Crystal  Symmetry  System  Theory  Result
CrFeP2(011) surface  Pmn21, orthorhombic  -  RPBE  adsorption energy of OH by RPBE -0.33 eV
Ni2MnAl  Fm-3m  (210) surface  RPBE  adsorption energy of OH by RPBE -1.19 eV; adsorption energy of Cl by RPBE -1.61 eV; adsorption energy of Cl less that of OH by RPBE -0.42 eV